Ti5Si3 in P63/mcm, Cl migration by the interstitial mechanism, in the fastest direction, along [001], under 1 bar each of HCl and H2, as if the solution stayed dilute and no compound formed by r2SCAN + harmonic transition-state theory (remark: not checked against measurements; one saddle of the network is mostly a move of host atoms, with an assumed prefactor; beyond the dilute limit, so only a formal value) => log10 permeability in atoms/(m·s) at 100 °C -13.6, log10 permeability in atoms/(m·s) at 400 °C -0.3
TiSi2 (titanium disilicide) in Fddd, orthorhombic, argon diffusing interstitially, at rest Ar takes a site of Si and pushes that atom out, with a the shortest axis and c the longest, in the fastest direction, along [001], under 1 bar of Ar, as if the solution stayed dilute and no compound formed by RPBE + harmonic transition-state theory on rescaled r2SCAN geometries and vibrations (remark: not checked against measurements; the small cell strains the interstitial, raising its energy; the small cell strains the saddle, raising its energy; one saddle of the network is mostly a move of host atoms, with an assumed prefactor; an unconverged hop may be higher; a lower path may have been missed) => log10 permeability in atoms/(m·s) at 100 °C -115.3, log10 permeability in atoms/(m·s) at 400 °C -57.4, log10 permeability in atoms/(m·s) at 800 °C -30.6